Calculated properties

Formula & Space group & Theory & Theoretical electronic band gap [eV] \\
\hline
Mg3ZnS2Se2 & C2 & HSE06 hybrid DFT & 3.65 \\